VIrCuGa (F-43m)
functional: r²SCAN
remark: doubtful: the gap is so narrow that the bands may be crossed or inverted
calculated lowest direct band-gap energy E_dir: 0.747 eV